DFT results

## β-magnesium pyrophosphate(110) in C2/m, #12, top layer 2 O, then Mg, from the bulk band edges
HSE06 results
electron affinity (EA): 1.12 eV

## monoclinic FeNF2(401) in C2/m, #12, top layer F, then Fe, from the bulk band edges
r2SCAN+U+rVV10 results
electron affinity (EA): 3.22 eV